Simulation summary

* amorphous Al2O3 sandwiched between two Mo(110) electrodes, Al atom (bonded to 3 O at 1.79 to 1.91 Å and 2 Mo at 2.66 to 2.97 Å; 2.3 Å into the amorphous Al2O3 from the electrode's outer plane) in a stack: r2SCAN ΔSCF (remark: atoms' shifts narrowly missed their lab check; one small model of the interface; the stack has a lower, rebuilt form; the oxide's binding energies are probably too high) Al 2p core-electron binding energy (CEBE) from the Fermi level, with one-line calibration to experiment 73.58 eV